Calculated properties

With HSE06@PBE, we obtain for the (111) face of cuprite-structure Ag₂O (10.7 Å film) an EA of 4.45 eV. Calculations on the (110) surface of PdIn [Pm-3m] (13.8 Å film) with optB86b-vdW yield a calculated bandgap energy of 0.00 eV. Experiment gives bulk PdIn (B2, Pm-3m) a band gap of 0 eV (a metal, no gap). With DFT (PBE), we obtain for a neutral S-on-Se antisite in Zn2SSe [R3m] (28-atom cell, from the pure elements) an energy of formation of -0.22 eV. Calculations on a Pb-on-As substitution (Pb_As) (site 1 of 2) in Cu₆As₂P₃Br₃ [R3] (1 in 4) with DFT (PBE) yield a substitution energy of -0.08 eV. With DFT (PBEsol), we obtain for a (112̄0)-oriented slab of Hg₂Th (about 7 Å thick) a work function φ of 4.13 eV. Calculations on an atomically thin sheet of Sn₄TeS₃Se₄ [P3m1] (2 layers) with DFT (r2SCAN) yield a hole eff. mass (directional harmonic avg.) of 0.433 m0. Calculations on a sheet of WMoS2Te2 [Cm] (2 layers) with r²SCAN+D3(BJ) yield a cleaving energy of 0.41 J/m^2. With DFT (r2SCAN), we obtain for Li2BaSrB6S12 [P1] an average electron effective mass of 1.61 m0. Calculations on the (110) surface of 3C-SiC [F-43m] (9.3 Å film, hydrogen-capped) with DFT (PBE) yield an EA of 3.07 eV. Calculations on a sheet of HfS3 with DFT (PBEsol) yield an EA of 4.91 eV. Calculations on the (010) surface of AgGaSeTe [Cm] (5.9 Å film) with r²SCAN+rVV10 yield a calculated bandgap energy of 0.00 eV. With SCAN, we obtain for As substituting for P (9-fold site) in MgRh6P4 [P-6m2] (1 in 12) (remark: doubtful: it includes the strain energy of another functional's geometry) a substitution energy of 0.59 eV. Calculations on a neutral missing In atom (V_In) in Al₂GaInN₄ [P4̄2m] (64-atom cell) with DFT (r2SCAN) yield a total magnetic moment per cell of 3 Bohr magnetons and a maximum local spin moment of 0.504 Bohr magnetons. Calculations on the (0001) surface of geikielite (MgTiO3) [R-3] (4.6 Å film) with DFT (PBEsol) yield a surface formation energy of 1.16 J/m^2. With optB88-vdW, we obtain for an atomically thin sheet of 2H-SnS₂ (3 layers) an EA of 5.37 eV. Experimentally, SnS2 (P-3m1) has an electron affinity of 4.2 eV. With DFT (PBE), we obtain for a Te-on-As substitution (Te_As) in AlInPAs [P3m1] (1 in 9) a lattice parameter a of 4.127 Å, a cell parameter along the c axis of 6.852 Å, an average distance from the impurity site to the 4 nearest atoms of 2.803 Å and a ΔV/V (per-atom volumes) of 1.589 %.